Computed values

Calculations on Co<sub>Al</sub>[0] (11-fold site) in Nb-Co-Al compound NbCoAl<sub>5</sub> in P4/mmm, no. 123 (supercell of 28 atoms) with TM yield a mean density of states in a window of roughly ±0.4 eV centred on E<sub>F</sub> of 0.442 states/eV per atom.
Calculations on a neutral Ar interstitial in Zr2Ti2GeSi in P4mm (24-atom cell, from the pure elements) with LAK (remark: doubtful: it includes the strain energy of another functional's geometry) yield a formation energy of 8.11 eV.
Calculations on the (010) facet of cesium beryllium oxide Cs<sub>2</sub>BeO<sub>2</sub> in C2/m, no. 12 (t<sub>film</sub> = 5.9 Å) with SG4 (remark: doubtful: it includes the strain energy of another functional's geometry) yield a surface energy γ of 0.08 J/m².
With TM, we obtain for the (11-20) facet of Ti-Pt-Ga compound TiPtGa in P6<sub>3</sub>/mmc, no. 194 (t<sub>film</sub> = 6.5 Å) (remark: doubtful: it includes the strain energy of another functional's geometry) a surface energy γ of 2.26 J/m².
Calculations on the yttrium aluminum gallium oxide Y<sub>4</sub>Al<sub>3</sub>GaO<sub>12</sub> in P-1, no. 2 with MACE-MPA-0+D3(BJ) (machine-learned potential) yield a compression modulus of 193 GPa.
Calculations on the (001) facet of SnGeO<sub>4</sub> in C2/m, no. 12 (t<sub>film</sub> = 7.4 Å) with DFT-LDA yield a conduction band minimum below the vacuum level of 5.91 eV.
With DFT (PBEsol), we obtain for the lanthanum gold aluminum silicide La<sub>2</sub>Au<sub>4</sub>Al<sub>3</sub>Si in P-4m2, no. 115 a mean density of states in a window of roughly ±0.4 eV centred on E<sub>F</sub> of 0.507 states/eV per atom.
Calculations on fluorite-type PtSn<sub>2</sub> in Fm-3m, no. 225 with r2SCAN meta-GGA (remark: doubtful) yield a mean density of states in a window of roughly ±0.4 eV centred on E<sub>F</sub> of 0.393 states/eV per atom.
With SCAN, we obtain for the barium arsenide BaAs in P-62m, no. 189 (remark: doubtful: it includes the strain energy of another functional's geometry) a formation energy from the elements of -1.26 eV atom⁻¹.
With BLYP, we obtain for Li<sub>Ca</sub> in calcium vanadium oxide CaV<sub>2</sub>O<sub>5</sub> in P2<sub>1</sub>/m, no. 11 (1/4 substitution) (remark: doubtful: it includes the strain energy of another functional's geometry) a substitution energy E<sub>sub</sub> of 2.54 eV.
With HISS, we obtain for Zr<sub>4</sub>Ga<sub>2</sub>BC in P2/m, no. 10 a mean density of states in a window of roughly ±0.4 eV centred on E<sub>F</sub> of 0.363 states/eV per atom.
With HISS, we obtain for the (10-10) facet of Ba-Rh-Ni compound Ba<sub>2</sub>RhNi<sub>2</sub> in R-3m, no. 166 (t<sub>film</sub> = 3.7 Å) (remark: doubtful: a label or description may not fit the structure that was computed) a total magnetic moment per atom of 0.38 Bohr magnetons per atom.